When arsenic on the rhodium sublattice at the γus configuration for (111) slip by 1/6[11-2] in Rh (#225) is calculated with RPBE on r2SCAN geometries (remark: not checked against measurements), the ΔE_seg (site adjacent to the fault plane, nearest position, negative = segregation favored) is -0.225 eV. We ran HSE06 on r2SCAN geometries on F substituting for Te at an intrinsic stacking fault (ISF) on (111) in CdTe (#216) (charge +1) (remark: not checked against measurements) and found that its dopant segregation energy at the site closest to the fault plane, taken from the side of the polar fault with the lower dopant energy, negative values meaning segregation is favored is -0.011 eV and its dopant segregation energy at the most favorable site near the fault, taken from the side of the polar fault with the lower dopant energy, negative values meaning segregation is favored is -0.021 eV. When Cu_Al at the (112) APB in NiAl (#221) (with a shift of 1/2[11-1]) is calculated with RPBE on r2SCAN geometries (remark: not checked against measurements), the ΔE_seg (site adjacent to the fault plane, nearest position, negative = segregation favored) is -0.368 eV. When one Sn atom filling a single Co vacancy 0.9 Å beneath the Co/Si-terminated (100) facet of CoSi (Sn relaxes off the site) is calculated with RPBE on rescaled rev-vdW-DF2 geometries (remark: the same calculation in rev-vdW-DF2 missed its lab check on pure metals), the ΔE_seg (this site minus the equivalent site at 4.3 Å depth) is -4.21 eV. When P on Al's site at the intrinsic stacking fault on (111) in Al (Fm-3m) is calculated with PBEsol on rescaled r2SCAN geometries (VASP) (remark: not checked against measurements), the ΔE_seg (site adjacent to the fault plane, nearest position, negative = segregation favored) is -0.086 eV. We ran HSE06 on r2SCAN geometries (VASP) on Cd substituting for Ga at an intrinsic stacking fault (ISF) on (111) in GaP (#216) (charge -1) (remark: not checked against measurements; uncertain by about 0.005 eV from the potential step across the fault) and found that its dopant segregation energy at the site closest to the fault plane, taken from the side of the polar fault with the lower dopant energy, negative values meaning segregation is favored is -0.044 eV. When calcium on the tungsten sublattice at the γus configuration for (112) slip by 1/2[11-1] in W (#229) is calculated with r²SCAN (remark: not checked against measurements), the ΔE_seg (site adjacent to the fault plane, nearest position, negative = segregation favored) is -1.063 eV. We ran RPBE on r2SCAN geometries on V substituting for Ir at the (111) coherent twin boundary in Ir (#225) (remark: not checked against measurements; the reference site may not be converged) and found that its ΔE_seg (site adjacent to the fault plane, nearest position, negative = segregation favored) is -0.114 eV and its ΔE_seg (most favorable site near the fault, negative = segregation favored) is -0.117 eV. When Ca on Cu's site at the coherent twin boundary on (111) in Cu (Fm-3m) is calculated with PBEsol on r2SCAN geometries (remark: not checked against measurements), the ΔE_seg (site adjacent to the fault plane, nearest position, negative = segregation favored) is -0.036 eV. When substitutional V on the Al sublattice at an anti-phase boundary on (110) in IrAl (#221) (with a shift of 1/2[1-11], after sliding sideways from the ideal structure) is calculated with r²SCAN (remark: not checked against measurements; the guest's magnetic state differs between sites), the ΔE_seg (site adjacent to the fault plane, nearest position, negative = segregation favored) is -0.269 eV. When Y substituting for In at an intrinsic stacking fault (ISF) on (111) in InP (#216) (charge 0) is calculated with r2SCAN (VASP) (remark: not checked against measurements), the ΔE_seg (site adjacent to the fault plane, nearest position, negative = segregation favored) is -0.096 eV and the change in the fault energy per 1% of sites (of the In sites, estimated for a dilute random solution) is -1.9 mJ/m². When Ga-site Zn at the (111) ESF in GaAs (#216) (charge -1) is calculated with HSE06 on r2SCAN geometries (VASP) (remark: not checked against measurements; uncertain by about 0.005 eV from the potential step across the fault), the dopant segregation energy at the site closest to the fault plane, taken from the side of the polar fault with the lower dopant energy, negative values meaning segregation is favored is 0.014 eV and the dopant segregation energy at the most favorable site near the fault, taken from the side of the polar fault with the lower dopant energy, negative values meaning segregation is favored is 0.006 eV.